Compound; Symmetry; Theory; Remark; Result
KNaMnBr4; P21/m, monoclinic; r2SCAN+U+rVV10; -; largest spin moment within a sphere 4.39 μB
HfNb4Sb4; I4/m; DFT (r2SCAN); -; "electrons per atom (filled shells, Hf 5d) 3.0; band centre from the Fermi level (filled shells, Hf 5d) -1.67 eV; electrons per atom (filled shells, Nb 4d) 4.4; band centre from the Fermi level (filled shells, Nb 4d) -1.89 eV; electrons per atom (filled shells, Sb 5s) 1.5; band centre from the Fermi level (filled shells, Sb 5s) -9.52 eV"
Sc2Ni6Si; C2/m, monoclinic; DFT (r2SCAN); -; "plasma frequency 3.19 eV; rms Fermi velocity 3.31 ×10⁵ m/s; resistivity times mean free path 17.2 ×10⁻¹⁶ Ω m²; lowest plasma frequency 2.48 eV; highest plasma frequency 3.86 eV; resistivity times mean free path along best axis 12.6 ×10⁻¹⁶ Ω m²"
Rh2HfGe; I4/mmm, tetragonal; DFT (r2SCAN); metallic, and in good metals electrons carry most of the heat; "bulk over shear modulus 3.71; longitudinal sound speed 4.80 km/s; transverse sound speed 2.14 km/s; mean sound speed 2.41 km/s; Debye temperature 289 K; minimum lattice thermal conductivity 0.82 W/(m K)"
CsCr2TiO8; C2/m, monoclinic; r2SCAN+U; -; "quadrupole coupling size (Cr) 4.63 MHz; highest NQR line (Cr) 2.42 MHz; field gradient Vzz (Ti) -1.49 ×10²¹ V/m²; field gradient's asymmetry (Ti) 0.79; quadrupole coupling size (Ti) 8.93 MHz; highest NQR line (Ti) 1.78 MHz"
Cu2MgO4; I41/a, tetragonal; DFT (r2SCAN); -; "field gradient Vzz (Cu) -9.51 ×10²¹ V/m²; field gradient's asymmetry (Cu) 0.32; quadrupole coupling size (Cu) 50.6 MHz; highest NQR line (Cu) 25.7 MHz; field gradient Vzz (Mg) 0.86 ×10²¹ V/m²; field gradient's asymmetry (Mg) 0.00"
SrAu10Ge2; Fmmm; DFT (r2SCAN); -; theoretical band gap with spin-orbit coupling 0.00 eV
Ca2TiPt4Ge3; P-4m2, tetragonal; DFT (r2SCAN); -; "elastic constant (C11) 166 GPa; elastic constant (C12) 86.1 GPa; elastic constant (C13) 118 GPa; elastic constant (C33) 210 GPa; elastic constant (C44) 46.5 GPa; elastic constant (C66) 35.5 GPa"
Pd15P2; R-3; DFT (r2SCAN); -; "permittivity at 633 nm (ε1) -9.4; permittivity at 633 nm (ε2) 23"
Mg2Pd4In3; P-3m1; DFT (r2SCAN); -; "reflectance (450 nm) 50 %; reflectance (550 nm) 41 %; reflectance (633 nm) 47 %; reflectance (650 nm) 54 %"
SrIn2Cl4; C2/m, monoclinic; r2SCAN + SOC; -; "valence spin splitting 0.00 meV; valence spin splitting coefficient α 0.00 eV Å; conduction spin splitting 0.00 meV; conduction spin splitting coefficient α 0.00 eV Å"
Cs2NaLuAt6; Fm-3m, cubic; r2SCAN+rVV10 shifted to the HSE06 gap; -; "onset of direct absorption at 10 per μm 3.94 eV; direct absorption at 589 nm 0.00 per μm; efficiency of an ideal solar cell 0.5 μm thick by direct absorption 0.5 %"
Mg3TiPt2; Fd-3m, cubic; DFT (r2SCAN); -; "field gradient Vzz (Mg) -2.18 ×10²¹ V/m²; field gradient's asymmetry (Mg) 0.49; quadrupole coupling size (Mg) 10.5 MHz; highest NQR line (Mg) 3.02 MHz; field gradient Vzz (Ti) -4.73 ×10²¹ V/m²; field gradient's asymmetry (Ti) 0.00"
ScNi2P2; P-3m1, trigonal; DFT (r2SCAN); -; formation energy -1.0 eV/atom
Co3Rh2; Immm, orthorhombic; DFT (r2SCAN); -; magnetic moment 1.6 μB/atom
Sc4Co3In16; P4/mmm, tetragonal; DFT (r2SCAN); -; volume 21 Å³/atom
OsC3O3Cl2; C2/m, monoclinic; r2SCAN+rVV10 shifted to the HSE06 gap; -; "refractive index at long wavelengths 1.91; electronic permittivity 3.65; refractive index at 589 nm 1.96; birefringence at long wavelengths 0.083; birefringence at 589 nm 0.105; Abbe number 25"
SrMnIrO6; P312, trigonal; r2SCAN+U; -; "mean Bader charge (Sr) 1.71 e; mean Bader charge (Mn) 2.02 e; mean Bader charge (Ir) 2.27 e; mean Bader charge (O) -1.00 e"
Ca2Pt2Au; C2/c, monoclinic; DFT (r2SCAN); -; "colour CIELAB (L*) 75; colour CIELAB (a*) -1; colour CIELAB (b*) 3; colour CIELAB (C*) 3"
SrIn2SnBi2; Pmc21, orthorhombic; r2SCAN+rVV10; -; resistivity times mean free path along worst axis 50.9 ×10⁻¹⁶ Ω m²
EuPdIn2; Cmcm, orthorhombic; DFT (r2SCAN); -; formation energy -0.7 eV/atom
NaAsP2O8; C2/m, monoclinic; DFT (r2SCAN); -; "quadrupole coupling size (As) 21.3 MHz; highest NQR line (As) 10.7 MHz; field gradient Vzz (P) -5.93 ×10²¹ V/m²; field gradient's asymmetry (P) 0.15"
RbSb(SO4)F2; Pna21, orthorhombic; r2SCAN shifted to the HSE06 gap; -; "refractive index at 589 nm (along a) 1.67; refractive index at 589 nm (along b) 1.71; refractive index at 589 nm (along c) 1.65"
LaY3Ru; Cm; DFT (r2SCAN); -; states at the Fermi level 0.83 per eV per atom